Simulation summary

formula & space group & theory & remark & mixing enthalpy with respect to P-43m HfCu$_3$S$_4$ and P-43m HfCu$_3$Se$_4$ [meV per atom] \\
\hline
HfCu$_3$Se$_2$S$_2$ & Cmm2, No. 35 & optB88-vdW & doubtful: it includes the strain energy of another functional's geometry & -5.806 \\